r²SCAN predicts that HgCdTe2 [#26] (uniaxial [100] strain of +2.4%) has a d_max from Cd to its first coordination shell of 2.853 Å and an average Poisson strain of -0.830 %. MACE-MPA-0+D3(BJ) (machine-learned potential) predicts that SnCe3O8 [#12] (remark: without LO-TO splitting) has a highest-frequency Γ mode without LO–TO splitting of 561 cm^-1. GGA-PBEsol gives CuCo2 [#140] a near-Fermi-level density of states (DOS, window half-width ≈ 0.2 eV) of 1.116 states/eV per atom, a near-E_F spin polarization of -70.46 % and a maximum atom-resolved spin moment of 1.647 μB. LDA gives rhombohedral LAO [#167] ((0001) in-plane biaxial strain of +2%) an effective mass of electrons of 0.94 mₑ. GGA-PBE gives Ni2Pt2MoSi4 [#156] a V/N of 15.3 Å³/atom. MACE-MPA-0 (machine-learned potential) predicts that SnC4Si [#156] has a ΔE_f of 0.83 eV/atom. PET-OMat-S (machine-learned potential) gives a 2D form of H2CdO2 (remark: without LO-TO splitting) a highest-frequency Γ mode without LO–TO splitting of 3788 cm^-1. MACE-MPA-0 (machine-learned potential) gives MnPd2 [Pnma] (+2% biaxial strain in the (001) plane) a strain energy E_s of 8.445 meV atom⁻¹ and a mean biaxial stress (tension positive) of 4.247 GPa.